Computed values

| Formula | Symmetry | Functional | Density of states N(E) averaged over approximately EF ± 0.2 eV [states/eV per atom] |
|---|---|---|---|
| PbSiGe₂ | P3m1 | DFT-PBEsol | 0.204 |